w-AlN, Hf incorporated on the Al sublattice complexed with a N-site vacancy (HfAl–VN), charge -1, spin 1/2, about C1 symmetry, nucleus: Al with 3 N at 1.93 to 1.95 Å, 2.83 Å from the atom with the most spin
functional: hybrid DFT (HSE06)
remark: the isotropic part lacks core polarization
a_iso(²⁷Al): 243 MHz
axial part b of the aluminum-27 hyperfine interaction (A∥ = A_iso + 2b): 16.4 MHz

alpha-Al2O3, Ge incorporated on the Al sublattice complexed with N incorporated on the O sublattice (GeAl–NO), charge -1, spin 1/2, about C1 symmetry, nucleus: Al with 6 O at 1.82 to 1.99 Å, 3.59 Å from the atom with the most spin
functional: PBEsol on HSE06 geometries
remark: this charge is never the stable one; the isotropic part lacks core polarization
a_iso(²⁷Al): 11.4 MHz
axial part b of the aluminum-27 hyperfine interaction (A∥ = A_iso + 2b): 0.66 MHz